crystal; case; functional; remark; gallium-71 quadrupolar coupling C_Q [MHz]
amorphous InGaZnO₄; "Ga atom (bonded to 4 O; 2.86 Å from the defect) at interstitial H (charge +1; as a hydroxyl; nearest metals Ga at 2.4 Å, In at 2.6 Å, Ga at 2.8 Å, Ga at 2.9 Å and Zn at 3.0 Å)"; HSE06 on r2SCAN geometries; "such values missed their lab check; a learned potential made the glass; includes a lasting rearrangement of the glass"; 25.2